Simulation summary

At the r2SCAN level, a Ga atom (bonded to 4 O at 1.85 to 1.95 Å) in amorphous InGaZnO4 quenched at 3 K/ps (non-defective cell, melt-quench realization 7) (remark: such values missed their lab check; a learned potential made the glass) shows a ⁷¹Ga quadrupolar coupling constant C_Q of -13.1 MHz and a η_Q of 0.82.